When the Co-Au-Sn compound CoAuSn8 (C222, orthorhombic) is calculated with PBE (remark: doubtful: it includes the strain energy of another functional's geometry), the formation enthalpy is -0.05 eV per atom. When ordered Zn0.25Cd0.75Se (P-43m, cubic) is calculated with PBE+D3, the computed smallest valence-to-conduction band gap at the same k-point is 0.699 eV.